We ran BLYP on Zr2TiV6Mn3 [Immm] (+1% uniaxial strain along [001], other dimensions held) and found that its density of states within about 0.4 eV of the Fermi level is 1.091 states/eV per atom.
We ran HSE06 hybrid DFT on Cu3IrZn8 [Pm-3m] and found that its density of states within about 0.4 eV of the Fermi level is 0.321 states/eV per atom.
When Ta5S8 [C2/m] (+1.6% biaxial strain in the (100) plane) is calculated with rev-vdW-DF2, the density of states within about 0.4 eV of the Fermi level is 0.390 states/eV per atom, the energy relative to the unstrained cell is 6.833 meV/atom and the mean in-plane stress, positive in tension is 3.792 GPa.
We ran DFT (PBEsol) on In3Rh [P42/mnm, no. 136] and found that its density of states within about 0.4 eV of the Fermi level is 0.317 states/eV per atom.
When CrN [I4/mmm, no. 139] is calculated with r²SCAN+rVV10, the density of states within about 0.4 eV of the Fermi level is 0.141 states/eV per atom and the largest spin moment on one atom is 2.652 μB. Experiment gives CrN (orthorhombic, Pnma) an ordered moment of 2.4 μB (for Cr).
We ran DFT (PBEsol) on CuGe2Sb3 [Cc, no. 9] (at a pressure of 1 GPa) and found that its density of states within about 0.4 eV of the Fermi level is 0.170 states/eV per atom.
We ran DFT (PBEsol) on Ni4Pt [I4/mmm, no. 139] (spin-polarized, FM) and found that its density of states within about 0.4 eV of the Fermi level is 1.569 states/eV per atom, its spin polarisation near the Fermi level is -53.98 % and its largest spin moment on one atom is 0.658 μB.
We ran vdW-DF-C09 on Co3AuN [P-4m2] (remark: not the ground state) and found that its density of states within about 0.4 eV of the Fermi level is 1.619 states/eV per atom and its largest spin moment on one atom is 1.150 μB.
When In3N2Sb [P31m, no. 157] (+2% [0001] uniaxial strain) is calculated with vdW-DF-C09, the density of states within about 0.4 eV of the Fermi level is 0.228 states/eV per atom.
We ran DFT (PBEsol) on Ag2GeP6Si2Sn [P1, no. 1] (P1 configuration, 57% heteroatomic pairs) and found that its density of states within about 0.4 eV of the Fermi level is 0.159 states/eV per atom and its energy relative to the P1 order with 71% unlike pairs is 1.336 meV/atom.
We ran MN12-SX on gamma-brass Cu9In4 (at a pressure of 5 GPa) and found that its density of states within about 0.4 eV of the Fermi level is 0.141 states/eV per atom.
We ran r²SCAN+D3(BJ) on SeSn2TaTe7V [Pm, no. 6] and found that its density of states within about 0.4 eV of the Fermi level is 0.462 states/eV per atom.